IrCl(CO)3 on the (111) surface of iridium precovered with 11.6 aluminum atoms per nm², supercell area of 1.03 nm²
functional: rev-vdW-DF2
remark: the surface itself rearranges; an adsorbed state may be short-lived; it may split as it lands; the search may have missed a lower arrangement of the layer
shortest adsorbate-to-substrate Ir–Al bond distance: 2.55 Å
shortest adsorbate-to-substrate Cl–Al bond distance: 2.25 Å
maximum Ir–C bond distance in the adsorbate: 1.94 Å
maximum C–O bond distance in the adsorbate: 1.16 Å
intra-adsorbate Ir–Cl bond length: 2.52 Å